According to HSE06 hybrid DFT, MgZnAl4O8 [R3m, rhombohedral] has a calculated band gap Eg of 5.84 eV.
According to r2SCAN meta-GGA, Li2WOF5 [Cm, monoclinic] has a ΔEf of -2.85 eV/atom.
At the GGA-PBEsol level, BaCu2Ga [R-3m, rhombohedral] shows a mean atomic volume of 21.8 Å3/atom.
At the r2SCAN meta-GGA level, ErMo5 [P4/mmm] shows a ΔEf of 0.22 eV/atom.
At the GGA-PBEsol level, dilithium peroxide [P42/mnm, tetragonal] (+0.8% [100] uniaxial strain) shows an elastic strain energy of -0.003 meV per atom and a uniaxial stress σ (positive in tension) of -0.019 GPa.
According to r2SCAN meta-GGA, NbAu2 [P6/mmm] has a ΔEf of -0.17 eV/atom.
At the r2SCAN meta-GGA level, Pb2SiGe3 [Imm2, orthorhombic] shows a theoretical density of 6.516 g/cm^3, a mean nearest-neighbor separation of 2.547 Å, a unit cell dimension a of 4.089 Å, a lattice parameter b of 4.321 Å, a c-axis length of 19.05 Å and an average distance from the Pb site to its 4 nearest neighbors of 2.837 Å.
According to HSE06 hybrid DFT, rhenium diboride [R-3m, rhombohedral] has a lowest Γ-point phonon frequency excluding acoustic modes (imaginary reported as negative) of 93.65 cm-1.